Au2AgPd3In2 (C222, orthorhombic) / HSE06 / formation energy -0.44 eV per atom
Zr2SiGeTeSe (Pmm2) / r²SCAN / highest zone-centre vibration of the computed cell 317.5 cm⁻¹ / energy of mixing from Zr2Si2TeSe and Zr2Ge2TeSe in the P4mm structure 4.429 meV/atom
SrPdRhGe2 (I-4m2) / PBEsol / density of states within about 0.2 eV of the Fermi level 0.671 states/eV per atom / shear modulus (Hill average) 22.74 GPa / Young's modulus (Hill average) 62.79 GPa / elastic constant C11 136.5 GPa / elastic constant C12 43.93 GPa / elastic constant C13 77.63 GPa
A15 Nb3Ge (Pm-3n, cubic), +1.5% uniaxial strain along [001] / r²SCAN / density of states within about 0.2 eV of the Fermi level 1.164 states/eV per atom / uniaxial stress, positive in tension 1.549 GPa
Sr3CaZn2 (P4/mmm, tetragonal) / HSE06 / volume 36.8 Å³ per atom
NaCl-type MgTe, +1.5% biaxial strain in the (111) plane / vdW-DF3-opt1 / energy relative to the unstrained cell 3.622 meV/atom / mean in-plane stress, positive in tension 1.458 GPa
ScZr2Ga6 (P6/mmm, hexagonal) / LAK (remark: doubtful: it includes the strain energy of another functional's geometry) / formation energy -0.53 eV per atom
KS (P6_3/mmc, hexagonal) / r²SCAN (remark: without LO-TO splitting) / highest zone-center phonon 455 cm⁻¹
BaSrCaFeO6 (F-43m, cubic) / PBEsol / volume 13.2 Å³ per atom
LuGaAl2O6 (R3m, rhombohedral) / PBEsol / elastic Debye temperature 548.4 K
CaCrMnP2 (I-4m2, tetragonal), -3% biaxial strain in the (100) plane / r²SCAN / density of states within about 0.2 eV of the Fermi level 0.533 states/eV per atom / spin polarisation near the Fermi level -28.12 % / largest spin moment on one atom 2.537 μB
GeSiC2 (R3m, rhombohedral) / HSE12s / computed smallest direct gap 2.910 eV
Cd3Zn3S4Se2 (P3m1, trigonal) / Stillinger-Weber (force field) / volume 23.2 Å³ per atom
Ca2AgGa (P4/mmm, tetragonal) / HSEsol (remark: doubtful) / mean Fermi velocity 6.333 10⁵ m/s
Ac2Lu2Te5S (Cm, monoclinic) / r2SCAN+D3(BJ)-ATM / volume 32.5 Å³ per atom
Zr3VC4 (Cmmm, orthorhombic), on the lattice of Zr3TaC4 / r²SCAN / computed band gap 0.00 eV